Calculated properties

PBEsol+DMFT predicts that CoNiP (P4/nmm, no. 129) has a maximum long-time d-shell magnetic moment in the paramagnetic phase of 0.053 Bohr magnetons, a maximum instantaneous local moment of a d shell of 1.377 Bohr magnetons and a quasi-particle mass in units of the bare band mass of 1.296.
PBEsol+DMFT predicts that InNi$_2$ (Fd$\bar{3}$m, no. 227) has a maximum long-time d-shell magnetic moment in the paramagnetic phase of 0.189 Bohr magnetons, a maximum instantaneous local moment of a d shell of 1.013 Bohr magnetons and a quasi-particle mass in units of the bare band mass of 1.716.
PBEsol+DMFT predicts that Co$_2$IrNi (P4/mmm, no. 123) has a maximum long-time d-shell magnetic moment in the paramagnetic phase of 0.731 Bohr magnetons, a maximum instantaneous local moment of a d shell of 1.618 Bohr magnetons and a quasi-particle mass in units of the bare band mass of 1.934.
PBEsol+DMFT predicts that Fe4Pt5Ni (P4/mmm) (at 3 GPa) has a maximum long-time d-shell magnetic moment in the paramagnetic phase of 2.632 Bohr magnetons and a maximum instantaneous local moment of a d shell of 2.852 Bohr magnetons.
PBEsol+DMFT gives Co$_4$Fe$_4$NiPt (Amm2, no. 38) a maximum long-time d-shell magnetic moment in the paramagnetic phase of 2.078 Bohr magnetons and a maximum instantaneous local moment of a d shell of 2.511 Bohr magnetons.
PBEsol+DMFT predicts that Co4NiPt3 (Cm) (on the lattice of Co4PdPt3) has a maximum long-time d-shell magnetic moment in the paramagnetic phase of 1.409 Bohr magnetons, a maximum instantaneous local moment of a d shell of 1.836 Bohr magnetons and a quasi-particle mass in units of the bare band mass of 2.918.
PBEsol+DMFT gives C$_3$Cr$_4$N$_3$V$_2$ (P3m1, no. 156) a maximum long-time d-shell magnetic moment in the paramagnetic phase of 0.217 Bohr magnetons, a maximum instantaneous local moment of a d shell of 1.875 Bohr magnetons and a quasi-particle mass in units of the bare band mass of 1.239.
PBEsol+DMFT predicts that ZrRu7 (Fm-3m) has a maximum long-time d-shell magnetic moment in the paramagnetic phase of 0.145 Bohr magnetons, a maximum instantaneous local moment of a d shell of 1.609 Bohr magnetons and a quasi-particle mass in units of the bare band mass of 1.224.
PBEsol+DMFT gives MnRhZn$_6$ (Fm$\bar{3}$m, no. 225) a maximum long-time d-shell magnetic moment in the paramagnetic phase of 2.537 Bohr magnetons and a maximum instantaneous local moment of a d shell of 2.867 Bohr magnetons.
PBEsol+DMFT gives Mn4C (Pm-3m, cubic) (at the lattice parameters of Mn4N) a maximum long-time d-shell magnetic moment in the paramagnetic phase of 3.895 Bohr magnetons and a maximum instantaneous local moment of a d shell of 3.989 Bohr magnetons.
PBEsol+DMFT gives Pd5AuIn4 (P4/mmm) a maximum long-time d-shell magnetic moment in the paramagnetic phase of 0.012 Bohr magnetons, a maximum instantaneous local moment of a d shell of 0.630 Bohr magnetons and a quasi-particle mass in units of the bare band mass of 1.005.
PBEsol+DMFT gives CrN$_5$VW$_3$ (R3m, no. 160) (pressurized to 1.5 GPa) (remark: not the ground state) a maximum long-time d-shell magnetic moment in the paramagnetic phase of 2.687 Bohr magnetons and a maximum instantaneous local moment of a d shell of 2.942 Bohr magnetons.
PBEsol+DMFT gives Ni3C (P6322) a maximum long-time d-shell magnetic moment in the paramagnetic phase of 0.070 Bohr magnetons, a maximum instantaneous local moment of a d shell of 1.055 Bohr magnetons and a quasi-particle mass in units of the bare band mass of 1.373.
PBEsol+DMFT gives Cl$_3$FeRb (Pm$\bar{3}$m, no. 221) (ε_[001] = -0.75%, uniaxial) a maximum long-time d-shell magnetic moment in the paramagnetic phase of 3.834 Bohr magnetons and a maximum instantaneous local moment of a d shell of 3.855 Bohr magnetons.
PBEsol+DMFT predicts that TiAgAl3 (P3m1) (at 15 GPa) has a maximum long-time d-shell magnetic moment in the paramagnetic phase of 0.250 Bohr magnetons, a maximum instantaneous local moment of a d shell of 1.710 Bohr magnetons and a quasi-particle mass in units of the bare band mass of 1.153.
PBEsol+DMFT predicts that AuFe$_2$Ni$_4$ (Imm2, no. 44) has a maximum long-time d-shell magnetic moment in the paramagnetic phase of 2.397 Bohr magnetons and a maximum instantaneous local moment of a d shell of 2.669 Bohr magnetons.
PBEsol+DMFT gives cubic Laves phase Co$_2$Nb a maximum long-time d-shell magnetic moment in the paramagnetic phase of 0.258 Bohr magnetons, a maximum instantaneous local moment of a d shell of 1.756 Bohr magnetons and a quasi-particle mass in units of the bare band mass of 1.401.
PBEsol+DMFT gives V2GaCl6 (C2/m) a maximum long-time d-shell magnetic moment in the paramagnetic phase of 2.886 Bohr magnetons and a maximum instantaneous local moment of a d shell of 3.000 Bohr magnetons.
PBEsol+DMFT predicts that CoNi$_4$Pd$_3$ (Cmmm, no. 65) has a maximum long-time d-shell magnetic moment in the paramagnetic phase of 1.797 Bohr magnetons and a maximum instantaneous local moment of a d shell of 1.954 Bohr magnetons.
PBEsol+DMFT predicts that Fe$_4$NiPt (P6/mmm, no. 191) (+2% (0001) biaxial strain, out-of-plane dimension fixed) has a maximum long-time d-shell magnetic moment in the paramagnetic phase of 1.941 Bohr magnetons and a maximum instantaneous local moment of a d shell of 2.445 Bohr magnetons.
PBEsol+DMFT gives MnPtTiTl (F$\bar{4}$3m, no. 216) a maximum long-time d-shell magnetic moment in the paramagnetic phase of 3.403 Bohr magnetons and a maximum instantaneous local moment of a d shell of 3.554 Bohr magnetons.
PBEsol+DMFT predicts that NSc$_2$Ti$_6$ (Fm$\bar{3}$m, no. 225) has a maximum long-time d-shell magnetic moment in the paramagnetic phase of 0.228 Bohr magnetons, a maximum instantaneous local moment of a d shell of 1.674 Bohr magnetons and a quasi-particle mass in units of the bare band mass of 1.242.
PBEsol+DMFT predicts that Al$_2$CoIr (P4/mmm, no. 123) (with the lattice vectors of IrCoGa$_2$) has a maximum long-time d-shell magnetic moment in the paramagnetic phase of 0.238 Bohr magnetons, a maximum instantaneous local moment of a d shell of 1.353 Bohr magnetons and a quasi-particle mass in units of the bare band mass of 1.479.
PBEsol+DMFT gives vanadium monosulfide (I4$_1$md, no. 109) a maximum long-time d-shell magnetic moment in the paramagnetic phase of 0.330 Bohr magnetons, a maximum instantaneous local moment of a d shell of 1.908 Bohr magnetons and a quasi-particle mass in units of the bare band mass of 1.381.